{"formula": "tetragonal CaMg4Pd2", "sg": "P4_2/mnm", "xc": "DFT (r2SCAN)", "N(EF) [per eV per atom]": 0.43}